We ran r2SCAN+rVV10 on the reaction Si-H + NH3 → Si-NH2 + H2 of one molecule with one Si-H bond in hydrogenated amorphous silicon carbide (SiC:H) with 42% H (modelled as Si40C44H60) (at one 1.49 Å bond picked as typical, with the attacked Si bonded to 2 H and 2 C, and the leaving H to 1 Si, with the molecule beside it, before it reacts) (remark: the glass is a bond-switching model) and found that its distance from the attacked Si to the leaving H is 1.50 Å, its distance from the attacked Si to the molecule's N is 3.80 Å, its distance from the molecule's N to the transferred H is 1.02 Å and its distance from the leaving H to the transferred H is 2.31 Å. We ran r2SCAN+rVV10 on the reaction Si-H + H2 → Si-H + H2 of one molecule with one Si-H bond in hydrogenated amorphous silicon carbon nitride (SiCN:H) with 39 at.% H (model composition Si36N22C28H54) (at one 1.49 Å bond picked for a low transition state, with the attacked Si bonded to 1 H, 2 N and 1 C, and the leaving H to 1 Si, at the transition state) (remark: the glass is a bond-switching model; other bonds change too) and found that its distance from the attacked Si to the leaving H is 2.62 Å, its distance from the attacked Si to the molecule's attacking H is 2.35 Å, its distance from the molecule's attacking H to the transferred H is 2.03 Å and its distance from the leaving H to the transferred H is 0.76 Å.